Calculated properties

formula & case & theory & remark & change in the Fermi level's distance below the VBM on including SOC (rigid bands of the undoped host holding as many holes) [eV] \\
\hline
cadmium-doped GaSb (F-43m) with a dopant concentration of 5.5×10²⁰ atoms/cm³ (3.12% of the gallium replaced) & periodic neutral dopants, pristine r2SCAN+rVV10 cell & DFT-r2SCAN & not checked against measurements & 0.173 \\